DFT results

Formula & Space group & Case & Method & Remark & Energy of formation [eV] \\
\hline
Ta2EuO6 & P4/mmm & neutral tantalum-on-europium antisite defect (TaEu), 36 atoms per supercell, pure elements as reference & MACE-MPA-0 (machine-learned potential) & - & 6.90 \\
CuLaMg & P-62m & neutral copper-site vacancy (VCu) (9-fold site), 27 atoms per supercell, pure elements as reference & HSE06 hybrid DFT & doubtful: it includes the strain energy of another functional's geometry & 0.72 \\
In2SbBi & P-4m2 & neutral antimony-on-indium antisite defect (SbIn), 32 atoms per supercell, pure elements as reference & PET-OMAD-S (machine-learned potential) & - & 0.75 \\
SnPt2La5 & Fmmm & neutral lanthanum-on-platinum antisite defect (LaPt) (site 1 of 2), 32 atoms per supercell, pure elements as reference & mBEEF & doubtful: it includes the strain energy of another functional's geometry & 3.50 \\
Cu4PtLa & F-43m & neutral copper-site vacancy (VCu), 24 atoms per supercell, pure elements as reference & r2SCAN+SOC & - & 0.55 \\
In2AgAu2 & Pmmn & neutral gold-site vacancy (VAu) (next to 2 Ag and 6 In), 30 atoms per supercell, pure elements as reference & HSE06 hybrid DFT & doubtful: it includes the strain energy of another functional's geometry & 1.02 \\
Ir5La2B4 & Fmmm & neutral iridium-site vacancy (VIr) (site 1 of 3), 33 atoms per supercell, pure elements as reference & PET-OMAD-S (machine-learned potential) & - & 2.92 \\
PbCaLi2Cl6 & R3 & neutral lead-on-lithium antisite defect (PbLi) (site 2 of 2), 30 atoms per supercell, pure elements as reference & HSE06 hybrid DFT & - & 3.60 \\
Sn4TaS7Se3 & P3m1 & neutral selenium-site vacancy (VSe) (site 2 of 3), 45 atoms per supercell, pure elements as reference & r2SCAN+D3(BJ)-ATM & - & 1.53 \\
ZnGeN2 & R3m & neutral nitrogen-site vacancy (VN) (next to 3 Ge and 1 Zn), 28 atoms per supercell, pure elements as reference & PET-OMat-S (machine-learned potential) & - & 2.18 \\
Ru3CuAl6 & Amm2 & neutral Al vacancy (site 3 of 6), 30-atom cell, from the pure elements & r2SCAN+rVV10 & - & 2.45 \\
Zn3Hg3S4Se2 & Pmm2 & neutral hydrogen interstitial (H(i)), 24 atoms per supercell, pure elements as reference & PET-OMAD-S (machine-learned potential) & - & 0.87 \\